Formula  Symmetry  Case  Functional  Remark  Result
rhombohedral NaYS2  R-3m  point defect Cd_{Na}, doped with 25% cadmium  DFT-r2SCAN  doubtful: the moment doesn't fit the electron count, so bands are partly filled on this k-mesh  net spin magnetization integrated over the cell 0.558 μ_B; maximum local spin moment 0.161 μ_B
molybdenite (MoS2)  P63/mmc  point defect As_{S}, biaxial ε_∥ = +2% on (0001), 25% As  MS2  doubtful  net spin magnetization integrated over the cell 0.487 μ_B; maximum local spin moment 0.229 μ_B
monoclinic ZrTiN2O  Cc  neutral point defect V_{N} (site 1 of 2), 30-atom simulation cell  DFT-r2SCAN  -  net spin magnetization integrated over the cell 1 μ_B; maximum local spin moment 0.302 μ_B
graphite (C)  P63/mmc  neutral C vacancy (site 2 of 2), 36-atom cell  DFT-r2SCAN  doubtful  net spin magnetization integrated over the cell 2 μ_B
orthorhombic BaSrTi2O6  Amm2  point defect In_{Ti}, substitution level 1/6  DFT-PBEsol  doubtful  net spin magnetization integrated over the cell 0.299 μ_B; maximum local spin moment 0.028 μ_B
tetragonal AlBSb2  P-4m2  point defect Ge_{B}, substitution level 1/8  DFT (LDA)  doubtful  net spin magnetization integrated over the cell 0.226 μ_B; maximum local spin moment 0.028 μ_B
monoclinic GeSiN2O  P21  point defect S_{N} (next to 1 Ge and 2 Si), doped with 25% sulfur  DFT-PBEsol  -  net spin magnetization integrated over the cell 0.982 μ_B; maximum local spin moment 0.140 μ_B
monoclinic GaAl2PAs2  Cm  neutral point defect V_{Al} (next to 2 As and 2 P), 36-atom simulation cell  DFT (LDA)  doubtful: the moment doesn't fit the electron count, so bands are partly filled on this k-mesh  net spin magnetization integrated over the cell 1.255 μ_B; maximum local spin moment 0.416 μ_B
LiF  -  point defect Pd_{Li}, substitution level 1/27  WC  -  net spin magnetization integrated over the cell 1 μ_B; maximum local spin moment 0.816 μ_B
Sc2InAlN4  Pmm2  neutral In vacancy, 32-atom cell  vdW-DF2  doubtful: the moment doesn't fit the electron count, so bands are partly filled on this k-mesh  net spin magnetization integrated over the cell 2.455 μ_B; maximum local spin moment 0.312 μ_B
monoclinic WMo3S4Te4  Pm  neutral point defect V_{Mo} (site 3 of 3), 24-atom simulation cell  rev-vdW-DF2  doubtful  net spin magnetization integrated over the cell 0.445 μ_B; maximum local spin moment 0.155 μ_B
beta-SiC  -  neutral point defect Li_{i}, 54-atom simulation cell  DFT-PBEsol  doubtful  net spin magnetization integrated over the cell 0.000 μ_B; maximum local spin moment 0.000 μ_B
cubic ordered Ga0.25Al0.75N  P-43m  neutral point defect V_{Al}, 32-atom simulation cell  DFT-PBE  -  net spin magnetization integrated over the cell 3 μ_B; maximum local spin moment 0.224 μ_B
orthorhombic ordered SnS1.5Se0.5  Imm2  point defect As_{Se}, substitution level 1/4  HSEsol  doubtful  net spin magnetization integrated over the cell 0.000 μ_B; maximum local spin moment 0.000 μ_B
cubic Tl3VSe4  I-43m  point defect As_{Se}, substitution level 1/16  DFT (LDA)  -  net spin magnetization integrated over the cell 0.998 μ_B; maximum local spin moment 0.353 μ_B
monoclinic ScGa3O6  Cm  neutral point defect V_{Ga} (site 1 of 3), 30-atom simulation cell  DFT-PBE  -  net spin magnetization integrated over the cell 3 μ_B; maximum local spin moment 0.637 μ_B
Zr3Si3N8  R3  neutral N interstitial, 28-atom cell  DFT (LDA)  doubtful  net spin magnetization integrated over the cell 0.001 μ_B; maximum local spin moment 0.000 μ_B
hexagonal NaBeSb  P63/mmc  point defect B_{Be}, 1-in-8 doping, with -1.6% equibiaxial strain parallel to (0001)  DFT-r2SCAN  doubtful  net spin magnetization integrated over the cell 0.997 μ_B
Sb2S3  -  I substituting for S (6-fold site) in a sheet, under -0.5% of biaxial strain in its plane, 16.7% I  PBE+D3  doubtful  net spin magnetization integrated over the cell 0.214 μ_B; maximum local spin moment 0.101 μ_B
rhombohedral ordered Na0.5K0.5Cl  R-3m  neutral point defect V_{K}, 28-atom simulation cell  DFT-PBE  -  net spin magnetization integrated over the cell 1 μ_B; maximum local spin moment 0.057 μ_B
ε-FeSi  -  point defect Co_{Fe}, substitution level 1/16  DFT-PBEsol  -  net spin magnetization integrated over the cell 1.001 μ_B; maximum local spin moment 0.286 μ_B
Bi4Sb2Te9  -  Ti substituting for Sb in a sheet, 1 in 4  DFT (LDA)  doubtful: the moment doesn't fit the electron count, so bands are partly filled on this k-mesh  net spin magnetization integrated over the cell 0.879 μ_B; maximum local spin moment 0.665 μ_B
orthorhombic Cs3Rb3Cl3IBr2  Cmm2  point defect S_{Br}, substitution level 1/6  DFT-PBEsol  -  net spin magnetization integrated over the cell 1 μ_B
tetragonal Ge2SiN4  I-42d  point defect B_{Ge}, substitution level 1/8  DFT-PBE  -  net spin magnetization integrated over the cell 1 μ_B; maximum local spin moment 0.131 μ_B
wurtzite CdS  P63mc  Sb substituting for S, 1 in 18  WC  doubtful  net spin magnetization integrated over the cell 0.999 μ_B
Tl2O  -  point defect N_{O} in a sheet, doped with 25% nitrogen  rSCAN  -  net spin magnetization integrated over the cell 1 μ_B; maximum local spin moment 0.494 μ_B
CdCr2Se4  I41/amd  In substituting for Cd, 1 in 4  DFT-r2SCAN  doubtful: the moment doesn't fit the electron count, so bands are partly filled on this k-mesh  net spin magnetization integrated over the cell 24.89 μ_B; maximum local spin moment 3.274 μ_B
hexagonal WSeS  P-6m2  neutral point defect V_{W} (next to 3 S and 3 Se), 36-atom simulation cell  vdW-DF-C09  doubtful  net spin magnetization integrated over the cell 0.202 μ_B; maximum local spin moment 0.042 μ_B
InSb  -  neutral point defect V_{In}, 32-atom simulation cell  DFT-PBE  doubtful  net spin magnetization integrated over the cell 0.018 μ_B; maximum local spin moment 0.000 μ_B
dolomite-type SrB2SnO6  R-3  point defect Bi_{Sn}, substitution level 1/4  DFT-PBE  -  net spin magnetization integrated over the cell 1 μ_B; maximum local spin moment 0.109 μ_B
rhombohedral PbSi4C5  R3m  point defect N_{C} (site 3 of 5), substitution level 1/15  revTPSS  doubtful  net spin magnetization integrated over the cell 0.112 μ_B; maximum local spin moment 0.015 μ_B
cubic perovskite RbCaF3  -  neutral point defect V_{Rb}, 40-atom simulation cell  r2SCAN+D3(BJ)-ATM  -  net spin magnetization integrated over the cell 1 μ_B